formula & space group & system & functional & remark & isotropic ²⁹Si hyperfine coupling a [MHz] & axial ²⁹Si hyperfine coupling b (A∥ = a + 2b) [MHz] \\
\hline
silicon & - & substitutional Pt dopant next to a substitutional Se dopant, charge 0, spin 1, about C3v symmetry, nucleus: Si with 3 Si at 2.34 to 2.36 Å and 1 Se at 2.42 Å, 3.92 Å from the atom with the most spin, mean of 3 alike & DD-PBE0 on HSE06 geometries & the ground state is unsure; sensitive to the k-mesh; rough, as it's sensitive to the k-mesh; the isotropic part lacks core polarization & -4.33 & -0.78 \\
4H-silicon carbide & P6$_3$mc & vanadium dopant on a Si site, 4H polytype, charge 0, spin 1/2, on the quasi-cubic site of Si, about Cs symmetry, nucleus: Si with 4 C at 1.87 to 1.90 Å, 3.13 Å from the atom with the most spin, mean of 4 alike & DD-PBE0 on HSE06 geometries & the isotropic part lacks core polarization & -25.3 & -1.65 \\